Computed values

Crystal  Symmetry  System  Theory  Remark  Result
tetragonal Cu<sub>2</sub>GeMgSe<sub>4</sub>  I-42m, No. 121  -  r2SCAN + spin-orbit coupling  The undoped crystal's own electrons and holes change the coefficient by 10 μV/K or more up to 10¹⁸ per cm³ at 600 K and up to 10¹⁹ at 900 K, and the second set's often at heavier doping and lower temperature too. Those values, of which some even have their sign reversed, hang on the gap, and on giving electrons and holes the same relaxation time. r2SCAN usually makes a gap too narrow. HSE06 gives these bands a gap of 1.15 eV  intrinsic S<sub>aa</sub>(300 K) -513 uV/K; intrinsic S<sub>aa</sub>(600 K) -236 uV/K; intrinsic S<sub>aa</sub>(900 K) -145 uV/K; intrinsic c-axis thermopower at room temperature -590 uV/K; intrinsic c-axis thermopower at 600 K -276 uV/K; intrinsic c-axis thermopower at 900 K -163 uV/K
orthorhombic Gd<sub>7</sub>O<sub>12</sub>Y  I2<sub>1</sub>2<sub>1</sub>2<sub>1</sub>, No. 24  -  DFT (r2SCAN)  -  one-dimensional rms displacement of Gd atoms at 298 K 0.065 Å; one-dimensional rms displacement of Y atoms at 298 K 0.064 Å; one-dimensional rms displacement of O atoms at 298 K 0.078 Å
cubic IrPSr  P2<sub>1</sub>3, No. 198  -  r2SCAN + spin-orbit coupling  The undoped crystal's own electrons and holes change the coefficient by 10 μV/K or more up to 10²¹ per cm³ at 300 K, up to 10²¹ at 600 K and up to 10²¹ at 900 K, and the second set's often at heavier doping and lower temperature too. Those values hang on the overlap, and on giving electrons and holes the same relaxation time. r2SCAN can close a real gap. HSE06 gives these bands no gap  electrical conductivity per relaxation time σ/τ of the undoped material at room temperature 120 ×10¹⁸ per Ω m s; electrical conductivity per relaxation time σ/τ of the undoped material at 600 K 120 ×10¹⁸ per Ω m s; electrical conductivity per relaxation time σ/τ of the undoped material at 900 K 120 ×10¹⁸ per Ω m s
Cu2O  Imma  -  r2SCAN + spin-orbit coupling  The undoped crystal's own electrons and holes change the coefficient by 10 μV/K or more up to 10²⁰ per cm³ at 300 K, up to 10²¹ at 600 K and up to 10²¹ at 900 K, and the second set's often at heavier doping and lower temperature too. Those values, of which some even have their sign reversed, hang on the overlap, and on giving electrons and holes the same relaxation time. r2SCAN can close a real gap. HSE06 gives these bands a gap of 0.80 eV  intrinsic c-axis thermopower at room temperature 29 uV/K; intrinsic c-axis thermopower at 600 K 24 uV/K; intrinsic c-axis thermopower at 900 K 11 uV/K
monoclinic AgO<sub>5</sub>Se<sub>2</sub>  C2/c, No. 15  -  r2SCAN+rVV10  -  specific heat capacity at constant volume c<sub>V</sub> (T = 298 K) 0.447 J g⁻¹ K⁻¹
orthorhombic Cr<sub>2</sub>Ni<sub>3</sub>O<sub>8</sub>  C222<sub>1</sub>, No. 20  -  PBEsol+U  -  clamped-ion dielectric permittivity ε(∞) 8.61; ionic dielectric constant 5.80; optical refractive index 2.93; optical birefringence 0.224; normal-incidence reflectivity from ε<sub>∞</sub> 0.242; clamped-ion polarisability 23.4 Å³ per formula unit
La4MgSi3O13  P63  at 300 K  DFT (r2SCAN)  -  lattice thermal conductivity κ<sub>L</sub> in the a direction 1.6 W/(m K); κ<sub>L</sub>,b 1.6 W/(m K); phonon thermal conductivity parallel to c 1.8 W/(m K)
β-O<sub>8</sub>U<sub>3</sub>  -  -  r2SCAN+U  -  U-projected mean phonon frequency 153 cm⁻¹; O-projected mean phonon frequency 348 cm⁻¹
orthorhombic RhSiY  Pnma, No. 62  -  DFT (r2SCAN)  -  highest lattice vibrational frequency 355 cm⁻¹; mean vibrational frequency 189 cm⁻¹; Θ<sub>D</sub> from the first moment of the phonon DOS 363 K; width of the widest forbidden frequency range between phonon bands 56 cm⁻¹; phonon zero-point energy E<sub>ZP</sub> 35.2 meV atom⁻¹; specific heat capacity at constant volume c<sub>V</sub> (T = 298 K) 0.314 J g⁻¹ K⁻¹
bertrandite (Be<sub>4</sub>H<sub>2</sub>O<sub>9</sub>Si<sub>2</sub>)  -  -  DFT (r2SCAN)  -  ΔE<sub>f</sub> -2.67 eV per atom
cubic AsAuSr<sub>2</sub>  Fm-3m, No. 225  holes  r2SCAN + spin-orbit coupling  The undoped crystal's own electrons and holes change the coefficient by 10 μV/K or more up to 10¹⁸ per cm³ at 600 K and up to 10¹⁹ at 900 K, and the second set's often at heavier doping and lower temperature too. Those values hang on the gap, and on giving electrons and holes the same relaxation time. r2SCAN usually makes a gap too narrow. HSE06 gives these bands a gap of 0.72 eV  thermopower at 900 K for a doping level of 1e+18 cm⁻³ 36 uV/K; thermopower at 900 K for a doping level of 1e+19 cm⁻³ 391 uV/K; thermopower at 900 K for a doping level of 1e+20 cm⁻³ 278 uV/K; thermopower at 900 K for a doping level of 1e+21 cm⁻³ 131 uV/K
orthorhombic FeO<sub>8</sub>PtSr<sub>4</sub>  Cmmm, No. 65  -  r2SCAN+U  -  total DOS at the Fermi energy calculated with SOC 0.49 per eV per atom